AgAuO2 (P21/c), point defect v_Ag | r2SCAN with HSE06 band edges | transition level above valence band (0/-1) 0.12 eV | transition level below conduction band (0/-1) 1.69 eV
cubic AlP, point defect P_i | HSE06 | transition level above valence band (+3/+1) 0.07 eV | transition level below conduction band (+3/+1) 2.22 eV | transition level above valence band (+1/0) 1.39 eV | transition level below conduction band (+1/0) 0.90 eV | transition level above valence band (0/-1) 1.42 eV | transition level below conduction band (0/-1) 0.87 eV